DFT results

| Compound | Symmetry | Case | Theory | Remark | Result |
|---|---|---|---|---|---|
| KMnBiCl6 | P312 | - | r2SCAN meta-GGA | doubtful | directionally averaged hole effective mass (harmonic mean) 3.736 m_0 |
| Al4SnSiS2 | I-4 | - | mBJ | - | directionally averaged hole effective mass (harmonic mean) 0.484 m_0 |
| MgCd2Zn3Te6 | Cm | -2.25% biaxial strain in the (010) plane, other dimensions held | r2SCAN meta-GGA | - | directionally averaged hole effective mass (harmonic mean) 0.284 m_0; energy relative to the unstrained structure 11.34 meV per atom; average in-plane stress (tensile positive) -2.546 GPa |
| H5NCl2 | Imm2 | +5.4% shear strain between [010] and [001] | HSE06+D3 | doubtful | directionally averaged hole effective mass (harmonic mean) 1.791 m_0 |